{"formula": "low-density non-crystalline InGaZnO₄ (mass density 4.75 g/cm³)", "case": "Zn atom (bonded to 4 O at 1.91 to 2.11 Å), defect-free, quenched sample 2", "xc": "r2SCAN", "remark": "such values missed their lab check; a learned potential made the glass", "⁶⁷Zn quadrupole coupling C_Q (eQV_zz/h) [MHz]": 35.0, "η_Q": 0.72}
{"formula": "amorphous In-Ga-Zn oxide (In:Ga:Zn = 3:1:2)", "case": "Zn atom (bonded to 4 O; 2.46 Å from the defect) at interstitial H (charge +1; as a hydroxyl; nearest metals Zn at 2.3 Å, Zn at 2.5 Å, Zn at 2.5 Å, In at 2.6 Å and In at 2.7 Å)", "xc": "HSE06 on r2SCAN geometries", "remark": "such values missed their lab check; a learned potential made the glass", "⁶⁷Zn quadrupole coupling C_Q (eQV_zz/h) [MHz]": 17.1}
{"formula": "amorphous indium gallium zinc oxide with an atomic ratio of In:Ga:Zn = 1:3:6", "case": "Zn atom (bonded to 5 O; 3.19 Å from the defect) at interstitial H (charge -1; as H on metal; nearest metals Ga at 1.6 Å, Zn at 1.9 Å, Ga at 2.5 Å, Zn at 3.2 Å and Zn at 3.5 Å)", "xc": "LAK on r2SCAN geometries", "remark": "such values missed their lab check; a learned potential made the glass; usually not the lowest form at this charge", "⁶⁷Zn quadrupole coupling C_Q (eQV_zz/h) [MHz]": -15.8}
{"formula": "amorphous ternary oxide containing indium and zinc in a mole ratio of 1 to 3", "case": "Zn atom (bonded to 5 O; 3.33 Å from the defect) at interstitial H (charge -1; as a hydroxyl; nearest metals Zn at 2.3 Å, Zn at 2.4 Å, Zn at 2.5 Å, Zn at 2.7 Å and Zn at 2.9 Å)", "xc": "HSE06 on r2SCAN geometries", "remark": "such values missed their lab check; a learned potential made the glass; it may ionize in a larger cell; metals trap two of the electrons, and in HSE06 such forms are almost never as stable as charge +1; includes a lasting rearrangement of the glass", "⁶⁷Zn quadrupole coupling C_Q (eQV_zz/h) [MHz]": 26.8}
{"formula": "amorphous In-Ga-Zn oxide (In:Ga:Zn = 2:1:1)", "case": "Zn atom (bonded to 4 O; 3.89 Å from the defect) at an O vacancy (charge 0; the missing O was bonded to 2 In and 1 Ga; nearest metals Ga at 1.6 Å, In at 1.9 Å, In at 2.6 Å, Zn at 2.7 Å and Zn at 2.9 Å)", "xc": "r2SCAN", "remark": "such values missed their lab check; a learned potential made the glass", "⁶⁷Zn quadrupole coupling C_Q (eQV_zz/h) [MHz]": -24.8, "η_Q": 0.57}
{"formula": "amorphous In-Ga-Zn oxide (In:Ga:Zn = 1:1:2)", "case": "Zn atom (neighbours O at 1.93, 1.93 and 2.06 Å; H at 1.71 Å; nearest metal Zn at 2.97 Å; 1.71 Å from the defect) at interstitial H (charge -1; as H on metal; nearest metals Zn at 1.7 Å, In at 1.9 Å, Zn at 3.2 Å, Ga at 3.3 Å and Ga at 3.3 Å)", "xc": "HSE06 on r2SCAN geometries", "remark": "such values missed their lab check; a learned potential made the glass; usually not the lowest form at this charge; the sign means little, as η is near 1", "⁶⁷Zn quadrupole coupling C_Q (eQV_zz/h) [MHz]": -21.4, "η_Q": 0.89}
{"formula": "amorphous indium gallium zinc oxide with an atomic ratio of In:Ga:Zn = 5:1:6", "case": "Zn atom (bonded to 4 O at 1.92 to 2.10 Å), defect-free, quenched sample 4", "xc": "LAK on r2SCAN geometries", "remark": "such values missed their lab check; a learned potential made the glass", "⁶⁷Zn quadrupole coupling C_Q (eQV_zz/h) [MHz]": 27.0}
{"formula": "amorphous indium gallium zinc oxide with an atomic ratio of In:Ga:Zn = 2:1:2", "case": "Zn atom (bonded to 4 O; 3.49 Å from the defect) at an O vacancy holding one H (charge +1; as H on metal; the missing O was bonded to 2 In and 2 Zn; nearest metals Zn at 1.8 Å, Zn at 1.9 Å, In at 2.2 Å, In at 2.6 Å and Ga at 3.4 Å)", "xc": "LAK on r2SCAN geometries", "remark": "such values missed their lab check; a learned potential made the glass; the sign means little, as η is near 1", "⁶⁷Zn quadrupole coupling C_Q (eQV_zz/h) [MHz]": -9.2}
{"formula": "amorphous In-Ga-Zn oxide (In:Ga:Zn = 1:3:2)", "case": "Zn atom (bonded to 3 O; to 5 O without the defect; 2.36 Å from the defect) at an O vacancy holding two H (charge +2; as one H on metal and a hydroxyl; the missing O was bonded to 1 Ga and 3 Zn; nearest metals Ga at 1.7 Å, Zn at 2.1 Å, Zn at 2.2 Å, Zn at 2.7 Å and Ga at 3.0 Å)", "xc": "r2SCAN", "remark": "such values missed their lab check; a learned potential made the glass; includes a lasting rearrangement of the glass", "⁶⁷Zn quadrupole coupling C_Q (eQV_zz/h) [MHz]": 43.1, "η_Q": 0.85}
{"formula": "amorphous Ga-Zn oxide (Ga:Zn = 1:5)", "case": "Zn atom (bonded to 4 O; 3.11 Å from the defect) at interstitial H (charge -1; as H on metal; nearest metals Ga at 1.6 Å, Zn at 2.0 Å, Zn at 2.8 Å, Zn at 2.9 Å and Zn at 3.1 Å)", "xc": "r2SCAN", "remark": "such values missed their lab check; a learned potential made the glass; usually not the lowest form at this charge; includes a lasting rearrangement of the glass", "⁶⁷Zn quadrupole coupling C_Q (eQV_zz/h) [MHz]": 30.4, "η_Q": 0.51}